{"formula": "adsorbed NO on the Hf/N-terminated (100) surface of HfN", "case": "1.03 nm² cell", "xc": "harmonic free energies on RPBE//rev-vdW-DF2", "remark": "not checked against measurements; rough, and ignores reactions", "equilibrium coverage (400 °C, under 10 Pa of NO) [per nm²]": 3.9}
{"formula": "an adlayer of atomic N on Mo/Si-terminated tetragonal MoSi2(110)", "case": "1.25 nm² cell", "xc": "harmonic free energies on r2SCAN+rVV10//rev-vdW-DF2", "remark": "not checked against measurements; rough, and ignores reactions; a lower bound, as no denser layer was counted", "equilibrium coverage (200 °C, under 10 Pa of N2) [per nm²]": 2.4, "equilibrium coverage (300 °C, under 10 Pa of N2) [per nm²]": 2.4, "equilibrium coverage (400 °C, under 10 Pa of N2) [per nm²]": 2.4}
{"formula": "atomic I adlayer on Co/Si-terminated CoSi2(110)", "case": "1.21 nm² cell", "xc": "harmonic free energies on RPBE//rev-vdW-DF2", "remark": "not checked against measurements; rough, and ignores reactions", "equilibrium coverage (200 °C, under 10 Pa of I2) [per nm²]": 4.9, "equilibrium coverage (300 °C, under 10 Pa of I2) [per nm²]": 4.9, "equilibrium coverage (400 °C, under 10 Pa of I2) [per nm²]": 4.1}